First-principles data

When the V(Si)^0 defect (next to 3 Mo, 5 Si and 2 W) in WMoSi4 (Cmmm) (36-atom host supercell) is calculated with GGA-PBEsol, the mean outward displacement of first-shell atoms from the defect site is -0.029 Å and the maximum host-atom displacement is 0.162 Å.
We ran GGA-PBEsol on Al2NiCo(100) (Pmma) (8.1 Å thick film) and found that its average nearest-neighbour interatomic distance is 2.410 Å, its geometric slab thickness excluding atomic radii is 6.352 Å and its smallest interatomic separation is 2.368 Å.